Calculated properties

r²SCAN predicts that Ca migration along the Σ5 (210)[001] symmetric tilt grain boundary in fcc Rh (remark: this method missed its lab check) has a segregation energy referenced to the solute's lowest-energy site in bulk Rh (negative values favor segregation) of -1.93 eV.